DFT results

When Mo substituting for C (Mo_C) in 3C-SiC (F-43m) is calculated with hybrid DFT (HSE06), the shortest Mo–Si separation, defect charge +2 is 2.25 Å, the Mo displacement from the ideal lattice site, charge state +2 is 0.95 Å, the shortest Mo–Si separation, defect charge +1 is 2.22 Å, the Mo displacement from the ideal lattice site, charge state +1 is 1.01 Å, the shortest Mo–Si separation, defect charge 0 is 2.22 Å and the Mo displacement from the ideal lattice site, charge state 0 is 1.05 Å.
When a Mo interstitial (Mo_i) in FeSi-type RuSi is calculated with hybrid DFT (HSE06), the shortest Mo–Si separation, defect charge +3 is 2.25 Å and the shortest Mo–Si separation, defect charge +2 is 2.27 Å.
When a Mo interstitial (Mo_i) in diamond cubic Si (Fd-3m) is calculated with DD-RSH-CAM, the shortest Mo–Si separation, defect charge +1 is 2.40 Å and the shortest Mo–Si separation, defect charge 0 is 2.40 Å.
When a Mo interstitial (Mo_i) in GeSi3 (P-4m2) (ordered phase of the alloy) is calculated with DD-RSH-CAM, the shortest Mo–Si separation, defect charge +1 is 2.44 Å and the shortest Mo–Si separation, defect charge 0 is 2.43 Å.